Si: silicon with 1 C, 1 O, 1 Si and 1 H added, structure 779ead by r²SCAN -> E − E$_{initial}$ -4.06 eV